Within r²SCAN, SrF2 [Fm-3m] (fluorite-type structure, in shear on (001) along [100], other stresses relaxed) is found to have a distance between the F-F neighbours that the load stretches most (at 0% shear strain) of 2.894 Å, a distance between the F-F neighbours that the load stretches most (at 1.4% shear strain) of 2.895 Å, a distance between the F-F neighbours that the load stretches most (at 3.5% shear strain) of 2.897 Å, a distance between the F-F neighbours that the load stretches most (at 7% shear strain) of 2.904 Å, a distance between the F-F neighbours that the load stretches most (at 10.5% shear strain) of 2.918 Å and a distance between the F-F neighbours that the load stretches most (at 14% shear strain) of 2.936 Å.